DFT results

4H-SiC, (Mg_Si + F_i) complex, 4H polytype, charge 0, spin 1/2, on the quasi-cubic site of Si, about Cs symmetry, nucleus: Si with 4 C at 1.86 to 1.93 Å and 1 Mg at 2.64 Å, 1.86 Å from the atom with the most spin; r²SCAN on HSE06 geometries; Voronoi spin population of the atom: 0.008 electrons
A-La2O3, (Si_La + H_i) complex, charge +1, spin 1/2, about C1 symmetry, nucleus: La with 7 O at 2.34 to 2.80 Å, 3.85 Å from the atom with the most spin; r²SCAN on HSE06 geometries (remark: this charge is never the stable one; probably depends on the cell's size); Voronoi spin population of the atom: 0.007 electrons